PBE+U run on (100)-oriented rutile TiO2 surface [P42/mnm, tetragonal], t_film = 9.2 Å (remark: doubtful: it includes the strain energy of another functional's geometry) finished: surface energy = 0.79 J/m²; vs expt.: TiO2 (rutile, P42/mnm): mean surface energy 2.2 J/m² (calorimetry)
LDA run on alpha-MoTe2, free-standing 2D crystal, 1L finished: valence band maximum below the vacuum level = 5.15 eV; vs expt.: MoTe2 (P63/mmc): ionisation energy 4.9 eV ((0001) face, photoemission)
PET-OMat-S (machine-learned potential) run on Rh3Cu2Pd [P-62m] finished: ΔH_f = 0.09 eV/atom
PBE run on (010)-oriented CoNiF4 surface [Cmmm, orthorhombic], t_film = 6.7 Å finished: valence band maximum below the vacuum level = 6.04 eV
PBE+D3(BJ) run on Bi4S3Te3 [Cm, monoclinic], free-standing 2D crystal, 1L (remark: doubtful) finished: valence band maximum below the vacuum level = 5.33 eV
PBEsol run on SnGe2SiO8 [Cmm2, orthorhombic], neutral Ge vacancy (V_Ge) (site 1 of 2), supercell size: 24 atoms finished: average outward displacement of the defect's nearest neighbors = 0.085 Å, largest host-atom relaxation distance = 0.161 Å
AM05 run on VTaC2 [R-3m, rhombohedral], Ta-site Nb (Nb_Ta), 1/7 substitution finished: electronic DOS in a window of about ±0.4 eV centered on the Fermi energy = 0.410 states/eV per atom
PBE run on (110)-oriented α′-CoFe surface, t_film = 8.0 Å finished: electronic DOS in a window of about ±0.2 eV centered on the Fermi energy = 0.617 states/eV per atom, spin polarization ratio near the Fermi energy = -57.73 %, maximum local spin moment = 2.894 μ_B
PBE+D4 run on CdZnTe2 [P3m1], (11-20) surface, 8.8 Å film finished: valence band maximum below the vacuum level = 5.38 eV
PBE+D3(BJ) run on WSSe [P-6m2], N substituting for Se, 1 in 8 finished: substitution energy = 0.89 eV
r²SCAN run on In3Al5N8 [Pm] finished: calculated largest E_g near the Fermi energy = 2.058 eV, calculated energy gap between occupied and unoccupied states = 2.058 eV
LDA run on Pt2SSe2Te [P3m1, trigonal], free-standing 2D crystal, 2 monolayers (remark: doubtful) finished: vacuum work function = 4.74 eV
LDA run on LiPt, film, in (11-20) orientation,, ~8 Å thick, outermost Li replaced by Ag finished: vacuum work function = 4.78 eV
PBE run on Na6SbBi [P-6m2], (11-20) surface, 10.9 Å film finished: valence band maximum below the vacuum level = 3.41 eV
PBEsol run on zinc-blende AlP [F-43m] finished: Hill-averaged shear modulus G_H = 45.47 GPa, aggregate Young's modulus Y (VRH) = 116.1 GPa, elastic stiffness coefficient c11 = 127.8 GPa, elastic stiffness coefficient c12 = 66.39 GPa, elastic stiffness coefficient c44 = 59.12 GPa, Voigt-Reuss-Hill Poisson ratio ν_VRH = 0.277
PBEsol run on Mg2Zn2Br7Cl, free-standing 2D crystal finished: average nearest-neighbor distance = 2.574 Å, thickness excluding van der Waals radii = 3.022 Å, unit-cell parameter a = 7.485 Å, unit cell dimension b = 12.94 Å, average nearest-neighbor distance around Br (CN = 3) = 2.630 Å, average nearest-neighbor distance around Cl (CN = 3) = 2.505 Å